Calculated properties

Co5BeGa4 (P4/mmm) by r2SCAN → energy of the cheapest swap of two unlike atoms -0.06 eV
GeOsSe (P21/c) by r2SCAN+rVV10 → energy of the cheapest swap of two unlike atoms 5.21 eV